With r²SCAN+rVV10, we obtain for the reaction Ta(NMe2)5 → C10H29N5Ta* + H* (by C-H scission, with the H going to the surface's N; Ta(NMe2)5 = pentakis(dimethylamido)tantalum) on TiN (100), bare (1.16 nm² supercell) (remark: crowded by its periodic images) an atoms-in-molecules (AIM) charge of the reacting Ti atom at the transition state of 1.82 e, an atoms-in-molecules (AIM) charge of the reacting N atom at the transition state of -1.72 e, an atoms-in-molecules (AIM) charge of the reacting C atom at the transition state of 0.01 e and an atoms-in-molecules (AIM) charge of the reacting H atom at the transition state of 0.32 e.